Simulation summary

TiNbSi2 [Cmmm] was studied in PET-OMAD-S (machine-learned potential), where its shear modulus (Hill average) equals 57.59 GPa, its Young's modulus (Hill average) equals 152.8 GPa, its Poisson's ratio (Hill average) equals 0.327, its longitudinal speed of sound in a polycrystal equals 6.399 km/s, its transverse speed of sound in a polycrystal equals 3.247 km/s and its elastic Debye temperature equals 439.7 K. perovskite MgGeO3 [Pnma, #62] was studied in SevenNet-0 (machine-learned potential), where its shear modulus (Hill average) equals 100.5 GPa, its Young's modulus (Hill average) equals 255.4 GPa, its Poisson's ratio (Hill average) equals 0.271, its longitudinal speed of sound in a polycrystal equals 7.973 km/s, its transverse speed of sound in a polycrystal equals 4.470 km/s and its elastic Debye temperature equals 697.7 K. Experimentally, MgGeO3 (ilmenite structure, R-3) has a longitudinal speed of sound of 7.97 km/s (polycrystal) and a transverse speed of sound of 4.21 km/s (polycrystal).